According to PBEsol, MgSn₂Bi₂ in Cmc2₁ has a volume of 28.0 Å³/atom.

According to PBEsol, Ac₂HfN₂S₂ in I4/mmm (-1.5% [001] uniaxial strain) has a mean electron mass of 0.40 m_e.

According to mBEEF, AsSeO in I4/mmm has a density of states within about 0.2 eV of the Fermi level of 0.062 states/eV per atom.

At the SevenNet-0 (machine-learned potential) level, KVCl₆ in F-43m (under uniaxial strain of +2% in the [111] direction, other dimensions fixed) shows an energy relative to the unstrained cell of 0.489 meV/atom and a uniaxial stress, positive in tension of 0.252 GPa.

According to HSE06, BaBF₅ in Pmn2₁ (biaxially strained by +1.5% in the (001) plane, cell otherwise fixed) has a theoretical smallest direct gap of 9.674 eV.

According to MACE-MPA-0 (machine-learned potential), In3Al2BP6 in P3m1 (at 1.5 GPa) has a volume of 21.7 Å³/atom.

At the PBEsol level, Ti₂Mo₃ in R-3m shows a density of states within about 0.2 eV of the Fermi level of 0.970 states/eV per atom.

At the PET-OMAD-S (machine-learned potential) level, BeZn3S3Se in P3m1 (remark: without LO-TO splitting) shows a top optical phonon of 570 cm-1.

At the r2SCAN level, W₂Mo₂CrN₅ in P3m1 (+0.75% [0001] uniaxial strain) shows a lattice constant a of 2.837 Å, a lattice constant c of 14.14 Å, a density of 11.49 g/cm³, a mean distance to the nearest neighbour of 2.141 Å, a shortest distance from N to its first shell of neighbours of 2.067 Å and a longest distance from N to its first shell of neighbours of 2.239 Å.

At the HISS level, MnSnSe4 in P2/m (spins up-up-down-down) shows a theoretical band gap of 0.00 eV.

According to HSE06, ZrNi₂In₅ in I4/mmm has a density of states within about 0.2 eV of the Fermi level of 0.275 states/eV per atom.

At the TPSSh level, BTe₃O₃F₁₅ in P6₃/m (under biaxial strain of -1.5% in the (0001) plane) shows a theoretical smallest direct gap of 5.817 eV.

According to PBEsol, ScInPbBr₆ in P312 has a lattice constant a of 7.333 Å, a lattice constant c of 6.727 Å, a density of 4.487 g/cm³ and a mean distance to the nearest neighbour of 2.750 Å.

At the PET-OMat-S (machine-learned potential) level, W₃Ru₄Ti in I4/mmm shows a bulk modulus of 265 GPa.

According to BEEF-vdW, NbMo₃ in Immm has a density of states within about 0.2 eV of the Fermi level of 0.513 states/eV per atom.

According to HSE06, MgPt₂Ga in Fm-3m has an energy of formation of -0.85 eV/atom.

According to M06-SX, CoAl₆Ge₂ in P-6 (-4.5% [11-20] uniaxial strain) has a density of states within about 0.2 eV of the Fermi level of 0.240 states/eV per atom.

According to r2SCAN, FePt₅ in P4/mmm has a density of 19.17 g/cm³, a mean distance to the nearest neighbour of 2.702 Å, a lattice constant a of 2.749 Å, a lattice constant c of 11.82 Å and a mean distance from the Fe site to its 12 nearest neighbours of 2.687 Å.

At the r2SCAN level, Ba₃BiAs₄ in Immm (under uniaxial strain of +2.25% in the [001] direction, other dimensions fixed) shows a theoretical band gap of 0.00 eV.

At the PBEsol level, V₂Pt₂S₆TeSe in Cm shows a volume of 18.7 Å³/atom.

According to r2SCAN, La₄PdAg₃ in Pmm2 (under biaxial strain of -1.5% in the (001) plane) has a density of states within about 0.2 eV of the Fermi level of 0.870 states/eV per atom, an energy relative to the unstrained cell of 1.407 meV/atom and a mean in-plane stress, positive in tension of -0.572 GPa.

At the AM05 level, SnGeSi₄ in P3m1 (remark: doubtful: it includes the strain energy of another functional's geometry) shows an energy of formation of 0.10 eV/atom.

At the HSE06 level, CdInGaGeN₄ in I-4 (-3% [100] uniaxial strain) shows a mean electron mass of 0.15 m_e.

At the vdW-DF2 level, Li₇Cu in Fmmm shows a density of states within about 0.2 eV of the Fermi level of 0.439 states/eV per atom.

At the PBEsol level, Pd₆NiAg in P4/mmm (+0.5% [001] uniaxial strain) (remark: doubtful) shows a net moment of 0.16 μB/atom.

According to evGW0@PBEsol, SnBrI in Pnma has a theoretical band gap of 3.38 eV.

At the PBEsol+SOC level, Zr₂CoPtCu₂In₂ in P-4m2 (at the lattice parameters of Zr₂CoPtCu₂Al₂) shows a density of states within about 0.2 eV of the Fermi level of 0.648 states/eV per atom.

At the MACE-MPA-0 (machine-learned potential) level, Ta4TiNbFe2 in P4/mmm shows an energy of formation of -0.08 eV/atom.

At the HSE06 level, Hf₂NbMo₃ in R-3m (under biaxial strain of +2% in the (0001) plane) shows a volume of 18.6 Å³/atom.

At the PET-OMat-S (machine-learned potential) level, Nb₃PbC in Cmcm (remark: without LO-TO splitting) shows a top optical phonon of 655 cm-1.

According to PBEsol, Mg₂Zn₂SSe₃ in R3m (at the lattice parameters of Cd₂Zn₂SSe₃) has a theoretical band gap of 1.40 eV.

At the TM level, Mo₂NbTe₆ in C2/m (at the lattice parameters of Mo₂VTe₆) shows a net moment of 0.03 μB/atom.